Calculated properties

Q: What does r²SCAN give for an O atom (bonded to 1 In and 3 Zn at 1.94 to 2.24 Å) in amorphous In-Zn-O with In:Zn = 2:1 (quenched sample no. 4, free of defects) (remark: such values missed their lab check; a learned potential made the glass; the sign means little, as η is near 1)?
A: The quadrupole coupling C_Q of ¹⁷O is -2.31 MHz and the field-gradient asymmetry η is 0.96.

Task: estimate the HSE06 on r²SCAN geometries result for an O atom (bonded to 2 Ga and 1 Zn; 3.09 Å from the defect) at interstitial H (charge -1; as H on metal; nearest metals Ga at 1.6 Å, Zn at 1.8 Å, Ga at 2.8 Å, Ga at 2.9 Å and Ga at 3.0 Å) in amorphous oxide with a metal composition of In:Ga:Zn = 1:4:1 (remark: such values missed their lab check; a learned potential made the glass; usually not the lowest form at this charge).
Answer: quadrupole coupling C_Q of ¹⁷O 5.75 MHz

Q: What does LAK on r²SCAN geometries give for an O atom (bonded to 4 In; 2.76 Å from the defect) at an O vacancy (charge +2; the missing O was bonded to 4 In; nearest metals In at 2.4 Å, In at 2.4 Å, In at 2.4 Å, In at 2.5 Å and In at 3.1 Å) in amorphous In2O3 (remark: such values missed their lab check; a learned potential made the glass)?
A: The quadrupole coupling C_Q of ¹⁷O is 3.69 MHz.

Task: estimate the r²SCAN result for an O atom (bonded to 1 In and 2 Ga; 2.56 Å from the defect) at interstitial H (charge -1; as H on metal; nearest metals Ga at 1.6 Å, In at 2.1 Å, Ga at 3.0 Å, Ga at 3.1 Å and Ga at 3.4 Å) in amorphous In-Ga-O with In:Ga = 2:1 (remark: such values missed their lab check; a learned potential made the glass; usually not the lowest form at this charge).
Answer: quadrupole coupling C_Q of ¹⁷O 4.59 MHz and field-gradient asymmetry η 0.80